Computed values

1. BaFe2P2 (I4/mmm): DFT (r2SCAN) (remark: doubtful: it includes the strain energy of another functional's geometry) formation enthalpy -0.73 eV/atom